Calculated properties

Formula	System	Functional	Remark	Result
A-type La₂O₃	interstitial Ru (Ruᵢ)	HSE06 hybrid DFT	-	nearest-neighbour Ru–O distance, charge state +5 1.96 Å; nearest-neighbour Ru–O distance, charge state +4 1.95 Å; nearest-neighbour Ru–O distance, charge state +3 2.12 Å; nearest-neighbour Ru–O distance, charge state +2 2.18 Å; nearest-neighbour Ru–O distance, charge state +1 2.20 Å; nearest-neighbour Ru–O distance, charge state 0 2.10 Å
loss of SiCl₂ from cyclo[C(CH₃)(SiCl₂)CHCHCHCH](a) to give MeCp(a) + SiCl₂(a) on PtSi (Si-terminated (011) surface, cell edges b < a < c)	-	rev-vdW-DF2	this method missed its lab check; a much lower path may exist	forward barrier E_a,fwd, referenced to the adsorbed reactant 1.48 eV
the reaction CH3CH2C(O)CHCHCHCH* + O* → CH3CH2C(O)CHCHCCH* + OH* on Mo(110)	-	harmonic transition-state theory on optB88-vdW//rev-vdW-DF2	the same calculation in rev-vdW-DF2 missed its lab check on barriers	log10 k_fwd (s⁻¹ per site, unit coverages) at 200 °C -3.4; log10 k_fwd (s⁻¹ per site, unit coverages) at 300 °C -0.5; log10 k_fwd (s⁻¹ per site, unit coverages) at 400 °C 1.6; log10(k_rev/s⁻¹) at 300 °C, per site at unit coverages 3.5
H/Si(100)-(2×1) at 1 ML coverage (one H on each dimerized Si)	band of the bend of SiH bonded to three Si (4 modes per cell) at the reacting site before the step Si-H* + MoO2Cl2 → Si-MoO2Cl* + HCl, supercell cross-section 1.2 nm²	GGA-PBEsol	not checked against measurements	infrared intensity I_⊥ (per cell, field perpendicular to the surface plane) 0.3 km/mol